Calculated properties

1. trigonal Nb3SnS5Se3 (#156), at 2 GPa: HSE06 calculated electronic band gap 0.00 eV
2. orthorhombic NaCa2Ga4 (#71), -2.25% isotropic strain within the (100) plane: r²SCAN mean atomic volume 24.0 Å3/atom